reaction MoBr₂* + H* → MoBr* + HBr* on Mo/Si-terminated tetragonal MoSi₂(110) by rev-vdW-DF2 (remark: this method puts whole depositions too far uphill) => ΔE of reaction with adsorbates at infinite separation 1.85 eV
gaseous NiMe2(cod), name: (1,5-cyclooctadiene)dimethylnickel by r²SCAN-D4//ωB97X-D3(BJ) (remark: not checked against measurements; the double hybrid and the other functionals disagree) => IE_v 6.97 eV, electron affinity (adiabatic) 0.26 eV
amorphous oxide of In and Zn in the atomic ratio 1:5, O atom (bonded to 1 In and 3 Zn; 2.94 Å from the defect) at interstitial H (charge -1; as H on metal; nearest metals Zn at 1.7 Å, In at 1.9 Å, Zn at 2.7 Å, Zn at 2.8 Å and Zn at 3.0 Å) by r2SCAN (remark: such values missed their lab check; a learned potential made the glass; usually not the lowest form at this charge; includes a lasting rearrangement of the glass; the sign means little, as η is near 1) => electric quadrupole coupling constant C_Q of the O-17 nucleus 1.61 MHz, EFG asymmetry parameter η 0.90
wurtzite-type AlN with calcium substituted on 8.33% and zirconium on 8.33% of the cation sites, (0001) epitaxial film, +1% biaxial strain, alloy modeled by one Al₄₀Ca₄Zr₄N₄₈ SQS, polarization reversal of 48 formula units along the lowest path found without constraints by r2SCAN (remark: not checked against measurements) => polarization reversal barrier 64.8 meV per formula unit
amorphous In₂O₃, O atom (of those within 4 Å) whose 1s level changes most at an O vacancy holding one H (charge -1; with two electrons trapped on metals) by r2SCAN (remark: such values missed their lab check; a learned potential made the glass; most sites may ionize in a larger cell; some sites aren't minima in HSE06; some sites include a lasting rearrangement of the glass; most sites are probably less stable than at charge +1) => ¹⁷O C_Q magnitude (mean of 9 sites) 3.34 MHz, ¹⁷O C_Q magnitude (min of 9 sites) 1.58 MHz, largest absolute ¹⁷O quadrupole coupling constant C_Q among 9 sites 4.85 MHz, site-to-site variation in the absolute ¹⁷O quadrupole coupling constant C_Q (1σ, 9 sites) 1.20 MHz, size of the quadrupole coupling C_Q of ¹⁷O, mean over the 5 sites where it's bonded to 3 In 3.77 MHz, size of the quadrupole coupling C_Q of ¹⁷O, mean over the 4 sites where it's bonded to 4 In 2.81 MHz
amorphous oxide of In and Ga in the atomic ratio 1:5, O atom (bonded to 1 In and 2 Ga; 3.60 Å from the defect) at an O vacancy (charge +2; the missing O was bonded to 3 Ga; nearest metals Ga at 1.8 Å, Ga at 2.0 Å, Ga at 2.3 Å, Ga at 2.5 Å and Ga at 3.2 Å) by LAK on r²SCAN geometries (remark: such values missed their lab check; a learned potential made the glass; includes a lasting rearrangement of the glass) => electric quadrupole coupling constant C_Q of the O-17 nucleus 5.86 MHz
hydroxylated MgO (111) surface carrying 13.1 bridging OH per square nanometre, reaction OH* + MeSO3H → O3SMe* + H2O (surface group's replacement), 0.91 nm² supercell by RPBE//r²SCAN+rVV10 (remark: not checked against measurements; a higher saddle may lie on the way; a lower path may exist; the saddle covers only a later part of the step; the saddle covers only part of the step; the saddle may be that of another motion) => back-reaction barrier (largest minimum-to-saddle climb) 0.23 eV
amorphous InGaZnO₄ cooled from the melt at 270 K/ps, In atom (with a share of the trapped electrons; neighbours O at 2.16, 2.28, 2.37 and 2.57 Å; nearest metal Zn at 2.99 Å; 2.62 Å from the defect) at interstitial H (charge -1; as a hydroxyl; nearest metals In at 2.4 Å, In at 2.6 Å, Zn at 2.6 Å, Zn at 2.8 Å and Ga at 2.9 Å) by r2SCAN (remark: a learned potential made the glass; it may ionize in a larger cell; metals trap two of the electrons, and in HSE06 such forms are almost never as stable as charge +1; includes a lasting rearrangement of the glass) => s-electron gain inside the atomic sphere vs. the same atom with no defect 0.27